First-principles data

* trigonal Al₆Cu₂NiPt (space group #156), neutral copper vacancy (V_Cu) (next to 8 Al and 3 Pt), vs. pure elements, 30 atoms/cell: r²SCAN formation energy E_f 0.81 eV
* L10 IrTa(110), film 10.1 angstroms in thickness: r2SCAN+SOC work function Φ 4.72 eV